At the PBE+D3(BJ) level, BiSb3SeTe5 [Cm] shows an average volume per atom of 30.6 Å^3/atom.
According to PW91, Sn3PtS7Se [R3m] (-0.5% uniaxial deformation along [0001]) has an orientationally averaged effective hole mass (harmonic average) of 0.911 m_0.
According to MACE-MPA-0 (machine-learned potential), MgZnTe2 [R3m] has an average volume per atom of 32.2 Å^3/atom.
At the AM05 level, Sn2SiGeO8 [Pmmm] shows a conduction-band effective mass of 0.18 m_0.
At the LDA level, Cu2NI [I-4m2] (at 2 gigapascals) shows a volume change of -2.083 %.
According to WC, LiRhGa2 [Fm-3m] has a ΔH_f of -0.57 eV atom⁻¹.
According to GFN1-xTB (tight binding), Sn2GeSi [Pmm2] has an average volume per atom of 27.6 Å^3/atom.
According to PBE, SrZrPd4Si4 [P4mm] has an average volume per atom of 17.5 Å^3/atom.
At the MACE-MPA-0 (machine-learned potential) level, HfTa2WC4 [R3m] shows a C44 of 230.2 GPa, a Hill-averaged Poisson ratio of 0.268, a longitudinal sound speed in the polycrystalline material of 6.609 km/s, an aggregate shear-wave velocity V_S of 3.723 km/s and an elastic-constant Debye temperature T_D of 550.6 K.
According to PBE, HfSi2O6 [C222] has a lattice parameter a of 5.211 Å, a lattice parameter b of 9.892 Å, a c of 6.016 Å, a density of 3.541 g/cm3, an average nearest-neighbor distance of 1.664 Å and a shortest center-to-vertex distance in the Hf coordination polyhedron of 1.941 Å.
According to PBEsol, SnGeO4 [Cmmm] (-1% biaxial strain parallel to (001)) has a lattice parameter a of 6.386 Å, a lattice parameter b of 6.496 Å, a c of 3.082 Å, a density of 6.631 g/cm3, an average nearest-neighbor distance of 1.920 Å and a shortest center-to-vertex distance in the Sn coordination polyhedron of 2.036 Å.
At the LDA level, magnesium selenate [Cmcm] (under biaxial strain of +3% in the (001) plane, other dimensions fixed) shows a calculated VBM–CBM gap of 2.60 eV.